Simulation summary

## SnF4(001) slab, reaction Sn(OH)2* + F* + H2O(g) → Sn(OH)3* + HF(g) at a top Sn atom (originally bonded to 6 F), 1.65 nm² cell
HSE06-D3(BJ)//r2SCAN+rVV10 results
remark: not checked against measurements
ligand uptake energy (negative = exothermic): -0.10 eV

## F-covered bixbyite In2O3(111) with 3.4 F atoms per nm², reaction In(dmae)2* + F* + Hdmae(g) → In(dmae)3* + HF(g) (dmae = 2-dimethylaminoethoxide) at a top In atom (originally bonded to 3 O and 3 F), 1.78 nm² cell
r2SCAN+rVV10 results
remark: not checked against measurements; a state may be metastable; crowded by its periodic images
ligand uptake energy (negative = exothermic): 0.05 eV

## clean Y2O3(111) slab with the bixbyite structure, reaction YCl3* + DME(g) → YCl3(DME)* (DME = 1,2-dimethoxyethane) at a top Y atom (originally bonded to 5 O), 1.94 nm² cell
r2SCAN+rVV10 results
remark: not checked against measurements; a state may be metastable
ligand uptake energy (negative = exothermic): -0.75 eV

## CuCl(110) slab, reaction Cu(CO)* + CO(g) → Cu(CO)2* at a top Cu atom (originally bonded to 3 Cl), 1.60 nm² cell
r2SCAN+rVV10 results
remark: not checked against measurements; a state may be metastable; the whole slab distorted, so it may not be the real surface
ligand uptake energy (negative = exothermic): -0.55 eV